Within r2SCAN+rVV10, hexagonal CaAgP(101̄0) grown on cubic CuI(111)A is found to have a work per unit area to separate the interface into two free surfaces of 1.37 J/m2, a d_min (film–substrate) of 2.29 angstrom and an interfacial dipole energy of -1.79 eV.